First-principles data

HSE06 gives neutral selenium on the arsenic site in a sheet of As1 Mn1 Se4 (36-atom cell, chemical potentials of the pure elements) (remark: doubtful: it includes the strain energy of another functional's geometry) a formation energy of 0.82 eV. SevenNet-0 (machine-learned potential) gives K2 Na1 P1 [P6_3mc] (remark: doubtful: the cell and its end members may not have kept one structure) an energy of mixing from Na3P and K3P in the P63/mmc structure of 40.95 meV/atom. r2SCAN gives a gold atom occupying a rhodium lattice site in In1 Rh1 Sr1 Zn1 [R3m] (substitution level 1/8) a lattice constant a of 4.423 Å, a lattice constant c of 17.35 Å, a mean distance from the doped site to its 6 nearest neighbours of 2.747 Å and a change in volume per atom of 0.717 %. rVV10 gives a rhenium atom occupying a molybdenum lattice site in Cu1 Mo1 Pt2 [P4/mmm] (substitution level 1/8) a density of states within about 0.4 eV of the Fermi level of 0.578 states/eV per atom. revPBE0 gives Sb substituting for Te (5-fold site) in CsRbTe3 [Cc] (1 in 18) a net spin moment of the cell of 1 μB and a largest spin moment on one atom of 0.302 μB. HLE17 gives a nitrogen atom occupying an oxygen lattice site in a sheet of tellurium(VI) oxide (substitution level 1/24) (remark: doubtful) an ionization energy of 10.71 eV. LDA gives the (100) surface of Y2Pd2Cu3 [C2/m] (8.9 Å film) a density of states within about 0.2 eV of the Fermi level of 0.533 states/eV per atom. r2SCAN+rVV10+SOC predicts that an yttrium atom occupying a titanium lattice site in B2 TiRu (substitution level 1/16) has a substitution energy of 1.92 eV. r2SCAN gives an arsenic atom occupying a selenium lattice site (site 3 of 3) in Mg3 S5 Se3 Zn5 [Pm] (substitution level 1/6) a lattice constant a of 6.847 Å, a lattice constant b of 3.934 Å, a lattice constant c of 13.02 Å, a mean distance from the doped site to its 4 nearest neighbours of 2.451 Å and a change in volume per atom of -0.041 %. SOGGA gives Al1 Ru2 Ta3 [P4/mmm] a density of states within about 0.4 eV of the Fermi level of 0.712 states/eV per atom. HSE06 predicts that Br substituting for O (4-fold site) in Ba4Ta2O9 [P63/m] (1 in 18) has a substitution energy of 3.19 eV. MS1 gives the (100) surface of TiNiAs [Pnma] (12.3 Å film) a work function of 3.10 eV. PBEsol predicts that a (1 0 0) slab of Hg1 S1 Se2 Zn2 [I-4m2] (film thickness 4.0 Å) has an electron affinity of 3.66 eV. PBEsol gives a (101)-oriented film of Ir1 Nb1 (thickness ≈ 9 Å, V substituted for the outermost Nb) a density of states within about 0.2 eV of the Fermi level of 1.113 states/eV per atom, a spin polarisation near the Fermi level of 13.81 % and a largest spin moment on one atom of 0.980 μB. PBEsol predicts that a sheet of TaWS3Se (remark: doubtful) has a work function of 5.59 eV. r2SCAN+rVV10 predicts that a gallium atom occupying a mercury lattice site (site 1 of 2) in Cl6 Hg3 Se2 Zr1 [P2_1/c] (x_Ga = 8.33%) has a net spin moment of the cell of 1 μB and a largest spin moment on one atom of 0.253 μB.